We ran PW6B95-D3(BJ)//ωB97X-D3(BJ) on the gas-phase reaction HfCpCl3 + cyclo[OSiH2OSiH2OSiH2] → Hf(OSiH2OSiH2OSiH2(cyclo[CHCHCHCHCH]))Cl3 (second reactant: a molecular model of a siloxane ring of three Si; surface modeled: silica) (remark: not checked against measurements) and found that its enthalpic barrier at 298 K from infinitely separated reactants along the singlet reaction path is 170.7 kJ mol⁻¹.